Calculated properties

When NiAu5In4 [C2/m] is calculated with r2SCAN meta-GGA, the theoretical band gap is 0.00 eV. When LaAlSiO₅ [C2/c, no. 15] is calculated with PBEsol+D3, the theoretical band gap is 4.97 eV. When a (001) slab of Ru₄Ni intermetallic [Immm, no. 71] (19.6 Å film) is calculated with DFT-LDA, the theoretical band gap is 0.00 eV. When a (100)-cut slab of calcium iron nickel arsenide CaFeNiAs₂ (about 8 Å thick, with Bi for the outermost As) is calculated with HSE06 hybrid DFT, the theoretical band gap is 0.00 eV. We ran HISS+SOC on a (010) slab of tantalum nickel phosphide TaNiP [Pnma, no. 62] (3.6 Å film) and found that its theoretical band gap is 0.00 eV. We ran DFT (PBEsol) on the (100) surface of PdAu2Zn6 [C2/m] (12.5 Å film) and found that its theoretical band gap is 0.00 eV. When a (101̄0) slab of Nb₂PtGa₃ intermetallic [P6₃/mmc, no. 194] (13.4 Å film) is calculated with HSE06 hybrid DFT, the theoretical band gap is 0.00 eV. When the (110) surface of Cd2SeTe [I-42d] (6.7 Å film) is calculated with BLYP, the theoretical band gap is 1.36 eV. We ran HISS on Ca₆PdAu₅ intermetallic [Cmmm, no. 65] and found that its theoretical band gap is 0.00 eV. When Ni8InSn2 [Immm] is calculated with HSE06 hybrid DFT, the theoretical band gap is 0.00 eV. We ran HSE12s on Fe₂PtNi intermetallic [R3̄m, no. 166] and found that its theoretical band gap is 0.00 eV. We ran r2SCAN meta-GGA on W4Al3InO16 [P-1] and found that its theoretical band gap is 0.00 eV. When the RaAgPoF(100) surface [P4/nmm, no. 129] (7.0 Å film) is calculated with HSE06 hybrid DFT, the theoretical band gap is 1.21 eV. When a (010) slab of V₃Mo intermetallic [Cmcm, no. 63] (12.6 Å film) is calculated with HSE06 hybrid DFT, the theoretical band gap is 0.00 eV. When a (110) slab of Ti₄MoCo₃ intermetallic [P4/mmm, no. 123] (6.4 Å film) is calculated with HSE06 hybrid DFT, the theoretical band gap is 0.00 eV. When Ga₅NP₃As [R3m, no. 160] is calculated with HISS, the theoretical band gap is 0.00 eV. When a (001) slab of rubidium strontium tin telluride Rb₂SrSnTe₄ [I4̄2m, no. 121] (19.9 Å film) is calculated with HSE06 hybrid DFT, the theoretical band gap is 1.76 eV. We ran HSE12+SOC on a (112̄0) slab of CaLa₂Ir intermetallic [R3̄m, no. 166] (4.1 Å film) and found that its theoretical band gap is 0.00 eV. We ran HSE06 hybrid DFT on the Na₂CdGeO₄(100) surface [I4̄, no. 82] (5.1 Å film) and found that its theoretical band gap is 3.30 eV. When germanium nitride (Ge₃N₄) [I4̄3d, no. 220] is calculated with r2SCAN meta-GGA, the theoretical band gap is 2.34 eV. As measured, Nb3Rh (A15, Pm-3n) has a band gap of 0 eV (a metal, no gap). When Nb₃Rh intermetallic [Fm3̄m, no. 225] is calculated with r2SCAN meta-GGA, the theoretical band gap is 0.00 eV. When CsTiSeS₂ [P1̄, no. 2] is calculated with r2SCAN meta-GGA, the theoretical band gap is 1.04 eV. When a (010) slab of zirconium iridium phosphide Zr₂IrP [P2₁/m, no. 11] (7.6 Å film) is calculated with HSE06 hybrid DFT, the theoretical band gap is 0.00 eV. When a sheet of SnZnSSe [R3m] (2 layers) is calculated with rSCAN, the theoretical band gap is 1.44 eV.